r2SCAN meta-GGA run on cubic scandia, F dopant on an O site paired with a Mg dopant on a Sc site, q = 0, Sc site (6 × O, 2.12 Å) (remark: such values missed their lab check, which had only other elements) finished: scandium 2p initial-state core-level shift (CLS) in binding energy with respect to the pristine crystal, for the one atom with the lower value among 2 inequivalent types 2.6 Å from the center of the defect = 0.11 eV, initial-state Sc 2p core-level binding energy shift relative to the pristine crystal for an atom 2.6 Å from the defect center (higher value of 2 inequivalent site types at that distance) = 0.18 eV, initial-state Sc 2p core-level shift ΔEB with respect to the perfect crystal for the atom at 3.0 Å from the defect centre = 0.20 eV, initial-state chemical shift of the Sc 2p binding energy with respect to the defect-free host, averaged over 2 atoms located 4.0 Å from the center of the defect = -0.13 eV